Calculations on MnCoAs2P2 (P2) (2 + 2 superlattice) with DFT (LDA) yield a magnetization M of 0.06 μ_B/atom.
Calculations on intermetallic Fe2PdPtNi4 (Pmm2, orthorhombic) (superlattice with 1/1 periodicity) with DFT-PBEsol yield a magnetization M of 1.16 μ_B/atom.